First-principles data

| Compound | Space group | System | Theory | Result | measured |
|---|---|---|---|---|---|
| trigonal AlNO4 | P3_221 | - | SevenNet-l3i5 (machine-learned potential) | c44 46.52 GPa | - |
| tetragonal PbSiGe2 | P-4m2 | at the lattice parameters of SnSiGe2 | PBEsol | c44 34.52 GPa | - |
| hexagonal tantalum nitride | P6_3/mmc | at the lattice parameters of MoN | PET-OMat-S (machine-learned potential) | c44 285.6 GPa | - |
| tetragonal ZrTi2N2O | I4mm | - | MACE-MPA-0 (machine-learned potential) | c44 69.05 GPa; Poisson's ratio (Hill) 0.347; polycrystalline longitudinal elastic wave velocity v_l 7.859 km s⁻¹; polycrystalline transverse sound velocity 3.804 km s⁻¹; Debye temperature Θ_D from the average sound velocity 575.7 K | - |
| rhombohedral Sn2GePb2 | R3m | - | MACE-MPA-0 (machine-learned potential) | c44 7.18 GPa | - |
| tetragonal Cs2AuAlI6 | P4/mmm | - | MACE-MPA-0 (machine-learned potential) | c44 5.68 GPa; Poisson's ratio (Hill) 0.304; polycrystalline longitudinal elastic wave velocity v_l 2.434 km s⁻¹; polycrystalline transverse sound velocity 1.292 km s⁻¹; Debye temperature Θ_D from the average sound velocity 124.1 K | - |
| tetragonal Ge2CO2 | I-4m2 | - | MACE-MPA-0+D3(BJ) (machine-learned potential) | c44 50.93 GPa; Poisson's ratio (Hill) 0.254 | - |
| tetragonal Nb2Mo3 | I4/mmm | - | PET-MAD-S 1.6 (machine-learned potential) | c44 50.29 GPa; Poisson's ratio (Hill) 0.312; polycrystalline longitudinal elastic wave velocity v_l 5.012 km s⁻¹; polycrystalline transverse sound velocity 2.619 km s⁻¹; Debye temperature Θ_D from the average sound velocity 341.7 K | Nb0.4Mo0.6 (alloy, bcc, Im-3m): Debye temperature 429.4 K (calorimetric) |